Computed values

At the ωB97X-D3(BJ) level, the oxidative addition PtCl2(CO)(g) + CH4(g) → PtH(CH3)Cl2(CO)(g) shows a Hirshfeld charge on the Pt in the first reactant of 0.41 e, a C-H distance (reacting bond in the second reactant) of 1.10 Å, a C-H Mayer bond order (reacting bond in the second reactant) of 1.00 and a Hirshfeld charge on the C in the second reactant of -0.17 e.

At the r²SCAN+rVV10//rev-vdW-DF2 level, OSiO adsorbed on Ni-terminated δ-Ni2Si(100) (axes b < a < c) (remark: the same calculation in rev-vdW-DF2 missed its lab check) shows a formation energy (against H2O(g), SiH4(g) and H2(g)) of -1.89 eV.

According to r²SCAN on HSE06 geometries, O on C's site next to a vacancy of Si in 4H-SiC (space group P63mc) (4H polytype, charge -1, spin 1/2, on the hexagonal site of C and the quasi-cubic site of Si, about C1 symmetry, nucleus: Si with 4 C at 1.84 to 1.90 Å, 1.84 Å from the atom with the most spin) has a net spin on the atom (in its Voronoi cell) of 0.011 electrons.

According to transition-state theory on r²SCAN+rVV10, HfCl4 adsorbed on a full inhibitor layer of acetic acid (bound by AcOH → C2H3O2* + ½ H2; 7.6 per nm²), less one molecule per cell, on clean (0001) surface of ruthenium (1.57 nm² supercell) (remark: not checked against measurements; the inhibitors move aside, over an unknown barrier; with estimated vibrations) has a Arrhenius activation energy of molecular desorption (250 °C) of 1.25 eV, a log10 of the prefactor of molecular desorption in s⁻¹ (250 °C) of 17.6, a log10 of the rate constant of molecular desorption in s⁻¹ (150 °C) of 2.7, a log10 of the rate constant of molecular desorption in s⁻¹ (250 °C) of 5.5 and a log10 of the rate constant of molecular desorption in s⁻¹ (350 °C) of 7.4.

According to rev-vdW-DF2//r²SCAN+rVV10, the reaction Ru(PhEt)(Et-chd) → Ru(PhEt)* + Et-chd (with further changes of bonds; Ru(PhEt)(Et-chd) = (1-ethyl-1,4-cyclohexadiene)(ethylbenzene)ruthenium) on amorphous SiO2 with 4.1 OH per nm² (1.45 nm² cell) (remark: r2SCAN+rVV10 missed its lab check on barriers; a higher saddle may lie on the way; a lower path may exist; one patch of a glass that a learned potential made; other bonds change too; the products lie above the transition state; the slab has a lower form) has a transition-state energy (relative to the separated reactants) of 0.41 eV.

At the HSE06 level, Ni2TaAl (space group Fm-3m) (r2SCAN-optimized geometry) (remark: the lattice has imaginary phonons at 295 K in one or more functionals) shows a ballistic conductance per area (across the (001) plane) of 0.530 ×10¹⁵ S/m², a ballistic conductance per area (across the (110) plane) of 0.565 ×10¹⁵ S/m² and a ballistic conductance per area (across the (111) plane) of 0.593 ×10¹⁵ S/m².

At the r²SCAN+rVV10 with PBEsol's Born charges and ε∞ level, a periodic stack of TiO2 and SiO2 (110) layers sharing one rutile lattice (1 and 1 cation planes in turn, stress-free, space group Pmm2, the ideal rutile cell's axes a ≤ b, single domain at 0 K and fixed strain) (remark: this method missed its lab check; the cell is polar, so this may be a frozen ferroelectric's response; undoped rutile TiO2 comes out much too soft) shows a lowest principal static permittivity of 24.9, a middle principal static permittivity of 45.7 and a highest principal static permittivity of 50.6.

At the r²SCAN level, F occupying the oxygen site in underdense a-InGaZnO4 (ρ = 5.53 g cm⁻³) (fourfold O site in the pristine host, with Ga at 1.90 Å and In at 2.25, 2.25 and 2.32 Å) (remark: a learned potential made the glass; not checked against measurements; one site in one model; includes a lasting rearrangement of the glass; a lower form of another sort isn't counted) shows a transition level below conduction band (+1/-1) of -1.18 eV.